C15 Laves phase CeMg2 by r²SCAN → interband contribution to ε_2 at 3 eV 8.3, interband contribution to ε_2 at 5 eV 7.8
Rb3NaNp2Te6 (C2/m) by r2SCAN+rVV10 → magnitude of the Np spin magnetic moment with spin-orbit coupling 3.10 Bohr magnetons